formula, symmetry, case, method, result
LuBi17In6O36, P1, -, r²SCANh, net magnetic moment μ 0.00 Bohr magnetons per atom
rhombohedral GdBiO3, R-3, -, HSE06 hybrid DFT, atomic volume 16.1 A^3/atom
Mn10Ge3Si3, P-62m, (11-22) surface, r2SCAN meta-GGA, surface energy 1.47 J/m2
orthorhombic Hf3BN2, Immm, gold dissolved at low concentration, r2SCAN meta-GGA, enthalpy of dissolution per Au atom 2.91 eV; enthalpy of solution of Au at saturation 3.98 eV; lattice volume change per dissolved gold atom 14.2 Å^3